First-principles data

DFT-r2SCAN predicts that the B-B pair (interstitial B) in Cu (space group Fm-3m) (108-site supercell) has a distance between the two boron atoms in the most energetically favorable arrangement found of 1.75 Å. LAK on r2SCAN geometries predicts that a Zn atom (neighbours O at 1.98, 2.01, 2.07, 2.23 and 2.28 Å; nearest metal Zn at 2.82 Å; 2.43 Å from the defect) at interstitial H (charge 0; as H on metal; nearest metals Zn at 1.8 Å, Ga at 2.3 Å, Zn at 2.4 Å, Ga at 2.5 Å and Ga at 3.3 Å) in amorphous InGaZnO4 (cooled at 270 K/ps) (remark: a learned potential made the glass; the structure isn't a minimum in HSE06; the isotropic part lacks core polarization; this form is never the stable one in HSE06) has an A_iso(⁶⁷Zn) of -8.4 MHz, a smallest-magnitude ⁶⁷Zn A-tensor principal component of -8.0 MHz, a ⁶⁷Zn hyperfine tensor eigenvalue of second-largest magnitude of -8.5 MHz and a ⁶⁷Zn hyperfine coupling Azz (largest-magnitude principal value) of -8.8 MHz.